Calculated properties

formula; symmetry; case; theory; remark; result
amorphous InGaZnO4 of low density (5.24 g/cm³); -; "O atom (of a hydroxyl; neighbours Zn at 2.04 Å (which has 4 O), Zn at 2.18 Å (5 O), In at 2.24 Å (5 O); H at 0.968 Å; 0.97 Å from the defect) at interstitial H (charge -1; as a hydroxyl; nearest metals Zn at 2.5 Å, In at 2.7 Å, Zn at 2.7 Å, Ga at 3.0 Å and Zn at 3.2 Å)"; r²SCAN ΔSCF; "a learned potential made the glass; metals trap two of the electrons, and in HSE06 such forms are almost never as stable as charge +1; includes a lasting rearrangement of the glass; without the cell's charged background, about 0.2 eV higher per unit of positive charge"; O 1s core-level binding energy shift relative to the O average in the defect-free film 1.29 eV
clean Cu(111) surface; -; "reaction BuPO3H2 → C4H10O3P* + H* (by C-H scission; BuPO3H2 = butylphosphonic acid), lateral cell area 1.48 nm², under 10 Pa of gas"; transition-state theory on rev-vdW-DF2//r²SCAN+rVV10; "this method missed its lab check on sticking probabilities; assumes that the H is carried off; with estimated vibrations"; "log10 of the site-normalized net reaction rate in s⁻¹ at 150 °C, with competing channels neglected -6.8; log10 of the site-normalized net reaction rate in s⁻¹ at 250 °C, with competing channels neglected -5.8; log10 of the site-normalized net reaction rate in s⁻¹ at 350 °C, with competing channels neglected -5.1; log10 of the site-normalized net reaction rate in s⁻¹ at 450 °C, with competing channels neglected -4.5"
TaP; I41md; free-standing 0.92 nm diameter [110] nanowire, 20 atoms per repeat, as Ta10P10, 300 K, current along the wire; PBEsol + non-self-consistent spin-orbit coupling on rescaled r²SCAN geometries; not checked against measurements; "ballistic conductance for a Fermi level shift of -0.2 eV 4.21 G₀; ballistic conductance for a Fermi level shift of -0.1 eV 4.03 G₀; ballistic conductance for a Fermi level shift of +0.1 eV 3.72 G₀; ballistic conductance for a Fermi level shift of +0.2 eV 3.40 G₀"
elementary step MoO2Br2* → MoO2Br* + Br* on Si-terminated MoSi2(10-11) (hexagonal phase); -; -; optB88-vdW//rev-vdW-DF2; the same calculation in rev-vdW-DF2 missed its lab check; "ETS − EIS, with the adsorbed reactant as initial state 0.04 eV; apparent activation barrier, referenced to the gas-phase reactant -3.37 eV"
fourth transition state in the aqueous cleavage of the Si-N bond of Si(NH2)2F-NHSiH3 (a cluster model of silicon nitride) by H2O2 (keeping its O-O bond); -; "3 further explicit waters, etchant at 1 mol/L, associative path; at this point: H transfer"; ωB97M-V/SMD//B3LYP-D4; -; "WBI of the Si–N bond to the leaving group 0.78; intrinsic atomic orbital partial charge on the central silicon atom 1.84 e; charge of the departing N atom in the intrinsic atomic orbital basis -1.18 e"
Ti substituting for Si at the metastable form of the coincidence interface of C54 TiSi2(001) with N-terminated wurtzite AlN(000-1); -; one antisite atom per 0.79 nm², matched at 4:9 surface cells, rotated by 0.1°, AlN strained by 2.5% and 1.9%, with a the shortest axis and c the longest; r2SCAN meta-GGA; "this method missed its lab check; an idealized interface, with no sites tried inside the AlN; the clean interface may be only metastable; the fracture surfaces are metastable; the conductor would break within itself first; includes a transfer of charge that parted faces wouldn't have"; "Rice–Wang cohesion change ΔW_sep per antisite atom on the AlN fracture surface (negative means embrittling, positive means strengthening) -3.46 eV; change in the work of separation per unit area for an antisite atom on the AlN fracture surface -0.70 J/m2"
amorphous SiO2 surface with 4.1 fluorine atoms per square nanometer; -; etch step (*O)2SiF2 + HF(g) + NH3(g) → (*O)SiF3 + *OH + NH3(g) (HF breaking the Si-O back bond, with NH3 as the proton's relay), Si site, starting coordination 2 F (1.56, 1.58 Å) + 2 O (1.60, 1.61 Å), rupture of the 1.61 Å bond, lateral cell area 1.45 nm²; HSE06-D3(BJ)//r²SCAN+rVV10 with a CCSD(T) cluster correction; "not checked against measurements; a lower adsorbed state, with the proton already passed, may exist; one patch of a glass that a learned potential made; one site of one small amorphous model; the surface is metastable, as it has a lower form"; combined adsorption energy E_ads of both molecules in the pre-reaction complex (negative if favourable) -1.07 eV
amorphous In-Ga-Zn-O (In:Ga:Zn = 1:2:1); -; Zn atom (bonded to 4 O at 1.92 to 2.04 Å), pristine structure from quench run 4; r²SCAN with semicore states; "such values missed their lab check; a learned potential made the glass"; ⁶⁷Zn C_Q 27.8 MHz
MgCp2 adsorbed on bare cubic TaN(100), distorted; -; 0.65 intact molecules per nm²; rev-vdW-DF2; "the same calculation in r2SCAN+rVV10 missed its lab check; partly dissociated, with a bond stretched by over 18%; the thin slab distorts; the surface is metastable, as it has a lower form"; adsorption energy (negative if bound) -1.27 eV
the reaction Co(CH2CHCH2)(CO)3(g) → Co(s) + 1/2 C2H4(g) + C2H2(g) + 3 CO(g) + 1/2 H2(g); -; -; ωB97M(2) with measured sublimation enthalpies; the same calculation in ωB97M-V missed its lab check; heat of reaction at 298 K (ΔH) 5.85 eV
bare monoclinic HfO2(-111); -; ligand transfer O* + PCl3 → O-PCl2* + Cl*, which hands Cl to a top Hf atom (originally bonded to 6 O), 1.31 nm² cell; HSE06-D3(BJ)//r²SCAN+rVV10; "not checked against measurements; the ligand ends on another atom"; "intrinsic barrier from the adsorbed state 0.08 eV; transition-state energy relative to the separated reactants -1.18 eV; barrier height for the reverse reaction 1.87 eV; max_(i<j) (Ej − Ei) along the reaction path 0.08 eV"
monolayer HfS2 on a polar monolayer of CuInP2S6; -; √3×√3 on 1×1 cells, rotated by 30°, the polar layer strained to fit, the polar layer's dipole towards HfS2, which lies on its side with the Cu; rev-vdW-DF2; not checked against measurements; "energy per unit area required to separate the layers 18.94 meV Å⁻²; interlayer distance between facing atomic planes 3.020 Å; electrostatic potential offset of the upper vacuum from the lower vacuum 0.448 V"